reaction Ta(cyclo[CCHCHCHCH])(Cp)* → Ta(Cp)* + cyclo[CCHCHCHCH]* on N-terminated ε-TaN(10-11) | optB88-vdW//rev-vdW-DF2 (remark: this method puts whole depositions too far uphill; an adsorbate's ring lies on the surface, and has nearly left its metal) | reaction energy with each species adsorbed separately 0.18 eV
bare Co(0001), surface Co atom (bonded to 9 Co, and to Hf of the adsorbate; 0.1 Å below the adsorbate-free surface's top heavy atom; one of 2 alike) beside intact adsorbed HfF4, coverage 1.19 per nm² | RPBE ΔSCF on r2SCAN+rVV10 geometries (remark: its lab check passed, but had no case like this; its calibration, in a metal, may not carry over; about the mean of a spin-split line) | E$_{B}$(Co 2p3/2) (E$_{F}$ = 0, calibrated to one experimental line) 778.16 eV
perovskite BaTiO3 with 1 La for Ba and 1 Ga for Ti in 8 formula units, one quasi-random cell, stress-free, space group R3m, pseudocubic axes a ≤ b ≤ c, single domain at 0 K and fixed strain | r2SCAN+rVV10 with PBEsol's Born charges and ε∞ (remark: this method missed its lab check; the cell is polar, so this may be a frozen ferroelectric's response) | ⟨ε$_{s}$⟩ 73.9 | static k-value in the a direction 73.9 | static κ along the b axis 73.9 | static permittivity parallel to the c axis 73.9
a free-standing (100) film of 6 cation layers cut from polar orthorhombic (Pca21) Hf0.5Zr0.5O2, polar axis c, Hf and Zr in alternate planes, 1×2 cell, bare, doped with 2 Sc for Hf and 1 O vacancy per 51 Å² cell, dopants in the outermost cation layer at the face with the lower vacuum level before doping | one-shot HSE06 on r2SCAN+rVV10 orbitals and geometries (remark: not checked against measurements; the k-mesh can miss a band edge) | surface ionization energy, face with the higher undoped-film vacuum level 8.36 eV | ionisation energy at the face with the lower vacuum level before doping 7.74 eV | E$_{A}$ at the face with the higher vacuum level prior to doping 3.17 eV | EA of the face with the lower vacuum level before doping 2.55 eV | calculated bandgap energy (counting any surface states) 5.2 eV
amorphous ZrO2, reaction Zr-O + H2S → Zr-SH + H-O of one molecule with one Zr-O bond, mean over 2 typical bonds | rev-vdW-DF2 on r2SCAN+rVV10 geometries (remark: barely checked against measurements; a learned potential made the glass; probably about 0.2 eV too low, to judge by coupled cluster on molecules; the search is unsure in glasses with a metal; many such bonds gave no path; the molecule may have easier ways to react; at some sites the attacked bond doesn't fully break; at some sites a higher saddle may lie on the way) | transition state energy E$_{TS}$ (referenced to the free gas and pristine glass) 3.40 eV
Sb2Te3, recoiling Sb atom, tetradymite structure, bonded to 6 Te, 140-atom cell at 0 K, at r2SCAN+rVV10's lattice, kicked about 3° off [11-20], 43° from pointing at a bonded neighbour, on a line that passes 0.2 Å from the Sb atom 4.3 Å ahead, one trajectory after a recoil of 7.57 eV | HSE06 on r2SCAN geometries (remark: not checked against measurements) | maximum potential energy along the trajectory relative to the perfect crystal 5.78 eV
aqueous-phase oxidation of SiH$_{2}$-Si at its Si-Si bond (edge site, H-passivated Si10 cluster, (100) model) by H$_{2}$O$_{2}$ with HF, 3 further explicit waters, etchant at 1 mol/L, its parts already together, one-step oxidation | LC-ωPBE-D3(BJ)/SMD//B3LYP-D4 (remark: this method missed its lab check) | G(reactant complex) − G(separated reactants) at 25 °C 25.5 kJ mol⁻¹ | transition-state Gibbs free energy relative to separated reactants, formation of 2 Si-O bonds with Si-Si and O-O cleavage and 4 H transfers at 25 °C 142.2 kJ mol⁻¹ | ΔG$_{PC}$ relative to isolated reactants (T = 25 °C) -436.4 kJ mol⁻¹
CH$_{3}$-functionalized amorphous SiO$_{2}$ (4.1 Si-CH$_{3}$ per nm²), one impact of a neutral 25 eV Ar atom, incident along the normal, aimed at a point 0.1 Å from the middle of the widest gap between the top atoms, on a line that passes 1.83 Å from O 1.7 Å below the top and 1.53 Å from O 2.5 Å below the top, slab at 0 K, depths below the host's highest atom, negative above it | r2SCAN molecular dynamics (remark: one trajectory, not a mean; a learned potential made the glass) | depth of the projectile at t = 38.8 fs 2.04 Å | depth of the projectile at t = 44.8 fs 2.41 Å | depth of the projectile at t = 127.3 fs 2.76 Å | depth of the projectile at t = 286.3 fs 2.56 Å | depth of the projectile at t = 467.8 fs 1.52 Å | depth of the projectile at t = 637.3 fs -2.50 Å
P at an Ru site in a-Ru$_{72}$B$_{28}$, mean over sites | r2SCAN meta-GGA (remark: this method missed its lab check; a learned potential made the glass; some hops differ from the host atom's; some hops end in hardly any well; only 2 sites gave a value; sites were chosen for an easy hop of the host's atom) | vacancy-assisted diffusion activation energy measured from the Ru self-diffusion value (difference of migration barriers, less the binding to the vacancy) 0.11 eV
gas-phase reaction Fe(PF3)5 → Fe(PF3)4 + PF3 | a collision-limit estimate on r2SCAN-D4//PBE0-D3(BJ) (remark: not checked against measurements) | upper-limit estimate of log10(k$_{∞}$ / s⁻¹) at T = 200 °C 0.6
single Cd atom on free-standing monolayer 1H-WS$_{2}$ with one S of the top layer substituted by O, at the transition state for passing through | r2SCAN+rVV10 | shortest cadmium–tungsten distance 2.44 Å | sheet distortion energy (E$_{dist}$) 8.43 eV
formation of [Ce(C$_{9}$H$_{6}$NO)(H$_{2}$O)$_{6}$]²⁺ and 2 H$_{2}$O from [Ce(H$_{2}$O)$_{8}$]³⁺ and C$_{9}$H$_{6}$NO⁻ in aqueous solution, ligand, in any protonation state: 8-hydroxyquinolinate | PBE0-D3(BJ)/SMD//B3LYP-D4 with 12 explicit outer waters (remark: the same calculation in ωB97M-V/SMD missed its lab check; the method's mean absolute error on like measurements is 3.3 log units) | log10 of the stability constant at 25 °C 9.5
zinc-blende GaP (F$\bar{4}$3m), Sn atom occupying a P lattice site (SnP), in its lowest form at each charge | HSE06 hybrid DFT (remark: not checked against measurements) | defect relaxation volume for q = 0 15.8 Å3 | slope of the defect formation energy versus biaxial strain in the (001) plane (tensile positive) for charge state 0 -99 meV/% | strain derivative of the defect formation energy for uniaxial stress along [110] (tensile strain positive), charge state 0, minimum over defect orientations -69 meV/% | dE_f/dε for uniaxial stress ∥ [110] (ε > 0 in tension, q = 0, max. over orientations) -28 meV/%
surface reaction CHCHC_ads → C$_{2}$H$_{2}$_ads + C$_{ads}$ at the Al-terminated (100) surface of NiAl | rev-vdW-DF2 (remark: this method missed its lab check) | activation barrier relative to the adsorbed reactant 0.97 eV
BiSbTe3 (P2/m), Pb on Sb's site, an ordered alloy | HSE06 + a hydrogenic model with r2SCAN's band mass (remark: an unsure finite-size correction; spin-orbit coupling matters here, and is left out; this method missed its lab check) | trap level E$_{t}$ − E$_{v}$ (0/-) 0.00 eV | trap depth E$_{c}$ − E$_{t}$ (0/-) 0.63 eV
Rh(CH$_{2}$CHCH$_{2}$)(CO)$_{2}$ adsorbed on Rh(211) already carrying 7.5 NH adsorbates per square nanometre, 1.07 nm² cell | r2SCAN+rVV10//rev-vdW-DF2 (remark: the same calculation in rev-vdW-DF2 missed its lab check on clean surfaces; the layer rearranges into a higher form than its reference, and a lower one may exist; the slab's lower magnetic state isn't used) | adsorption energy, with more negative values meaning stronger binding -2.71 eV | ΔΔE_ads vs. clean surface (positive = weaker binding) 2.19 eV
Pca2_1 Hf$_{0.5}$Zr$_{0.5}$O$_{2}$ (101) slab in vacuum (8 cation layers), polar axis c, Hf and Zr in alternate planes, at +1.5% biaxial strain, with 1 × (OH⁻ added on the positive face and H⁺ added on the negative face) per 38 Å² cell | r2SCAN on r2SCAN+rVV10 geometries (remark: not checked against measurements; the bare film is only metastable) | adsorption energy ΔE$_{ads}$ of H$_{2}$O on the bare slab, normalized per pair of surface charges added (negative if stabilizing) -2.750 eV
reaction Ru(CH2CHCHCH2)(PhEt)* → Ru(CH2CHCHCH2)* + PhEt* on Ru(0001) precovered with 1.3 PhEt per nm², 1.59 nm² cell, PhEt: ethylbenzene | r2SCAN+rVV10//rev-vdW-DF2 (remark: the same calculation in rev-vdW-DF2 missed its lab check on clean surfaces' barriers; an adsorbate's ring lies on the surface, and has nearly left its metal; an earlier saddle may be higher) | activation barrier relative to the adsorbed reactant 0.17 eV
bare aluminum (111) substrate, band of the Ru-C stretch of CH2 bonded to C and Ru (mixed with the skeletal bend at C bonded to three C and Ru; the lower in wavenumber of 2 such; one mode per cell) at the reacting site after the step Ru(dmbd)(CO)3 → Ru(dmbd)(CO)2* + CO* (dmbd = 2,3-dimethylbutadiene), 1.1 nm² cell | rev-vdW-DF2 (remark: the product may have lower forms) | d$_{avg}$ of the bonds involved in the stretching mode 2.272 Å
β-Si$_{3}$N$_{4}$(0001) surface with 6.0 OH/nm² and 6.0 NH/nm², reaction O-H* + WF6 → O-WF5* + HF (first ligand exchange), 1.50 nm² cell | transition-state theory on HSE06-D3(BJ)//r2SCAN+rVV10 (remark: r2SCAN+rVV10 missed its lab check on barriers; a lower path may exist) | decadic logarithm of the rate of passage over the barrier (s⁻¹ per empty site) starting from gas at 1 Torr and 100 °C -7.0 | decadic logarithm of the rate of passage over the barrier (s⁻¹ per empty site) starting from gas at 1 Torr and 200 °C -5.4 | decadic logarithm of the rate of passage over the barrier (s⁻¹ per empty site) starting from gas at 1 Torr and 300 °C -4.3 | decadic logarithm of the rate of passage over the barrier (s⁻¹ per empty site) starting from gas at 1 Torr and 400 °C -3.5
hydrogenated amorphous carbon with 36 atomic percent hydrogen (simulated as C$_{96}$H$_{54}$), reaction C=C + NH3 → C(NH2)-CH of one molecule with one C=C bond, at one 1.35 Å bond picked as typical, with the attacked C bonded to 3 C, and the double bond's other C to 1 H and 2 C at angles of 120° and 124° to the bond | r2SCAN+rVV10 (remark: not checked against measurements; the glass is a bond-switching model) | pre-reaction complex (PRC) formation energy from the free gas molecule and the empty glass host -0.47 eV
cubic SiC (F$\bar{4}$3m), under a constant hydrostatic tension of 2 GPa, in tension along [100], other stresses relaxed, stress and strain counted from the hydrostatic state | r2SCAN meta-GGA | σ$_{true}$ (tension, ε = 15%) 55.5 GPa | σ$_{true}$ (tension, ε = 17.5%) 63.9 GPa | σ$_{true}$ (tension, ε = 20%) 71.5 GPa | σ$_{true}$ (tension, ε = 22.5%) 78.2 GPa | σ$_{true}$ (tension, ε = 25%) 84.0 GPa | σ$_{true}$ (tension, ε = 27.5%) 88.6 GPa
cubic Y$_{2}$O$_{3}$ (Ia$\bar{3}$), Ge atom occupying an Y lattice site next to a Si atom occupying an Y lattice site (GeY–SiY), charge +1, spin 1/2, on the Y site with 6 O at a mean 2.28 Å and the Y site with 6 O at a mean 2.28 Å, about C1 symmetry, nucleus: O with 3 Y at 2.17 to 2.24 Å, 2.59 Å from the atom with the most spin, the lower in isotropic coupling's size of 2 such | HSE06 hybrid DFT (remark: this charge is never the stable one) | isotropic ¹⁷O HFCC -39.7 MHz | A$_{dip}$(¹⁷O) (A∥ = A$_{iso}$ + 2A_dip) -9.63 MHz | ¹⁷O quadrupole coupling constant -1.82 MHz | nuclear quadrupole coupling asymmetry η 0.13 | spin density integrated over the atom's Voronoi cell 0.073 electrons | s contribution to the site's PAW-sphere spin magnetisation 0.005 electrons
AlH* → Al* + H* on Al-terminated Ni$_{2}$Al$_{3}$(10$\bar{1}$1) | RPBE//rev-vdW-DF2 | activation barrier relative to the adsorbed reactant 0.53 eV